* rhombohedral Al₃₁As₃₁AuI (space group #160): r2SCANh calculated band gap 1.4 eV
* rhombohedral BeCO₃ (space group #148): hybrid DFT (HSE06) calculated band gap 7.7 eV
* half-Heusler AsIrZr (space group #216): hybrid DFT (HSE06) calculated band gap 1.1 eV
* monoclinic K₄MgTe₃ (space group #4): hybrid DFT (HSE06) calculated band gap 2.7 eV
* VMn2Au (space group P4/mmm): DFT (r2SCAN) calculated band gap 0.0 eV
* Y6RhTe5 (space group C2/m): r2SCAN+rVV10 calculated band gap 0.0 eV
* rhombohedral MgO₃Pb (space group #161): hybrid DFT (HSE06) calculated band gap 2.1 eV
* monoclinic Fe₅Li₃O₈ (space group #11): r2SCAN+U calculated band gap 0.8 eV
* trigonal Al₂NTi₂ (space group #164): DFT (r2SCAN) calculated band gap 0.0 eV
* orthorhombic AlITe (space group #62): hybrid DFT (HSE06) calculated band gap 3.0 eV
* Li4MgZn2S5 (space group P-4m2): hybrid DFT (HSE06) calculated band gap 3.8 eV
* triclinic Ba₃O₁₉V₆ (space group #1): G0W0 with spin-orbit coupling calculated band gap 4.3 eV